Calculated properties

Compound & Functional & Remark & Result \\
\hline
film of AlInP$_{2}$(100) (P$\bar{4}$m2) [zincblende (110)] on Ba$_{3}$MgNb$_{2}$O$_{9}$(11$\bar{2}$0) (P$\bar{3}$m1) & r2SCAN+rVV10 with HSE06 band edges & - & ΔE$_{v}$ (AlInP$_{2}$ relative to Ba$_{3}$MgNb$_{2}$O$_{9}$) 3.23 eV; ΔE$_{c}$ (AlInP$_{2}$ relative to Ba$_{3}$MgNb$_{2}$O$_{9}$) 1.16 eV \\
CdTe(001) covered by TiSi & r2SCAN with HSE06 band edges & this method failed a lab check: a barrier's change between two contacts on one III–V crystal; this method failed a lab check: a barrier's change between two nitrides or other such compounds on Si or Ge & E$_{c}$ − E$_{F}$ at the interface 0.66 eV; E$_{F}$ − E$_{v}$ at the interface 0.59 eV \\
F-43m GaN(100) on Pa-3 RuTe2(100) & r2SCAN+rVV10 with HSE06 band edges & - & ΔE$_{v}$ (GaN relative to RuTe$_{2}$) -1.43 eV; ΔE$_{c}$ (GaN relative to RuTe$_{2}$) 0.87 eV \\
TiC(100) (Fm$\bar{3}$m)/ScAlN$_{2}$(100) (Pmc2$_{1}$) [wurtzite (11-20)] interface & r2SCAN+rVV10 & this method failed a lab check: work of separation & W$_{sep}$ 1.79 J/m² \\